Within DFT (PBEsol), cubic NiMoWAl [#216] is found to have a mass density of 10.85 g/cm3, an average nearest-neighbor distance of 2.629 Å, a unit-cell edge length a of 6.071 Å and an average distance from the Al site to its 8 nearest neighbors of 2.629 Å.